Computed values

Crystal & Space group & Case & Method & Remark & Compression modulus [GPa] \\
\hline
Sr2InBi5 & #139 & in the Ca2InBi5 lattice & r²SCAN & - & 53 \\
MgIn2Se2S2 & #5 & - & GGA-PBEsol & - & 32 \\
BiNbO4 & P2/c & - & GGA-PBEsol & - & 137 \\
V4C2SnGe & #187 & - & r²SCAN & - & 173 \\
Ti4Se3S & C2 & - & GGA-PBEsol & - & 136 \\
Ag2ZnSi2 & #12 & - & r²SCAN & - & 84 \\
LiMnBi & #129 & - & r²SCAN & not the ground state & 33 \\
Zr3TaGe2 & P-3m1 & - & PET-OMat-S (machine-learned potential) & - & 126 \\
Pd5AuBi & #123 & - & r²SCAN & - & 143 \\
Ca2CoNi3 & #12 & - & GGA-PBEsol & - & 101 \\
Ca2SO & Pmma & - & MACE-MPA-0 (machine-learned potential) & - & 62 \\
Be8Ta3Ti & #69 & - & GGA-PBEsol & - & 165 \\
Li5SbO4 & #12 & - & MACE-MPA-0 (machine-learned potential) & - & 67 \\
LiGeBiTe3 & #156 & - & HSE & - & 33 \\
SiP4Se7 & P-3m1 & - & rVV10 & - & 46 \\
TiIn7 & Fm-3m & - & r²SCAN & - & 58 \\